DFT results

We ran r²SCAN + Landauer transport on the Σ15 (5-12)[11-2] symmetric tilt grain boundary in CsCl-type RuAl (remark: this method missed its lab check on pure metals' clean boundaries) and found that its resistance-area product is 0.944 fΩ m², its mean electron reflectance is 55.6 % and its area-normalised Landauer conductance, G/A is 0.5897 ×10¹⁵ S/m².